DFT results

Ti-substituted ZrO$_{2}$ (monoclinic, P21/c) with a Ti cation fraction of 6.25%, epitaxial constraint: polar phase (001), biaxial strain -2%, orientation of lowest energy for this phase, 1 SQS, Zr$_{30}$Ti$_{2}$O$_{64}$; r2SCAN+rVV10; average dynamical charge of Ti, Born (transverse) 5.24 e; average dynamical charge of Zr, Born (transverse) 5.34 e; average dynamical charge of O, Born (transverse) -2.67 e
gaseous ethanethiol (EtSH), S atom (bonded to H and C), single molecule in vacuum; r2SCAN+rVV10; d(S–H) 1.34 Å; d(S–C) 1.82 Å
post-reaction complex of the ligand exchange MoO2F2 + AlCl3 → MoO2ClF + AlCl2F in the gas phase, spin multiplicity 1; ωB97M-V//ωB97X-D3(BJ) (remark: not checked against measurements); ΔH(298 K) relative to separated reactants -128.3 kJ mol⁻¹
the gas-phase reaction Hf(CH3)2Cp2 → Hf(CH3)Cp2 + CH3; rev-vdW-DF2//PBE0-D3(BJ) (remark: not checked against measurements); reaction enthalpy Δ$_{r}$H at T = 298 K 279.1 kJ mol⁻¹
amorphous In-Ga-Zn oxide (In:Ga:Zn = 5:1:6), O atom (bonded to 3 In and 1 Zn; 3.64 Å from the defect) at interstitial H (charge +1; as a hydroxyl; nearest metals Zn at 2.4 Å, Zn at 2.6 Å, In at 2.7 Å, In at 2.9 Å and Zn at 3.0 Å); LAK on r2SCAN geometries (remark: such values missed their lab check; a learned potential made the glass); oxygen-17 quadrupolar coupling C_Q -1.78 MHz
the gas-phase reaction HfCpCl3 + Si(OH)(NH2)3 → Hf(OSi(NH2)3)Cl3 + CpH, second reactant: a molecular model of a silanol on nitride; surface modeled: silicon nitride; r2SCAN-D4//ωB97X-D3(BJ) (remark: not checked against measurements; another of the model's groups binds in the highest saddle, which may lie too low); ΔH‡(298 K) relative to separated reactants on the singlet surface -0.2 kJ mol⁻¹
monoclinic Hf$_{0.5}$Zr$_{0.5}$O$_{2}$, space group P21/c, doped with aluminum (6.25% of cation sites) and containing 1.56% compensating oxygen vacancies, epitaxial constraint: polar phase (001), biaxial strain 0%, orientation of lowest energy for this phase, 1 SQS, Hf$_{15}$Zr$_{15}$Al$_{2}$O$_{63}$; r2SCAN+rVV10; mass density 7.755 g/cm^3; effective IR-active phonon frequency 348 1/cm
reaction Ta((CH3)3CN)(N(CH3)2)* → Ta(N(CH3)2)* + (CH3)3CN* on Al-terminated Al3Ta(110); r2SCAN+rVV10//rev-vdW-DF2 (remark: the same calculation in rev-vdW-DF2 missed its lab check); E$_{TS}$ − E$_{IS}$, with the adsorbed reactant as initial state 1.89 eV